First-principles data

NbW2MoS8 (Pmm2) was studied in GFN1-xTB (tight binding), where its volume equals 17 Å3/atom.

Within PET-OMat-S (machine-learned potential), Au4PbSiP2As2 (Amm2) is found to have a volume of 21 Å3/atom.

Within PBE, W2MoSi4Ge2 (C2) (-1.2% (001) biaxial strain) is found to have a volume of 14 Å3/atom.

Within PET-MAD-S 1.6 (machine-learned potential), anti-CdI2-type Ti2O (P-3m1) (+1.5% biaxial strain in the (0001) plane) is found to have a volume of 12 Å3/atom.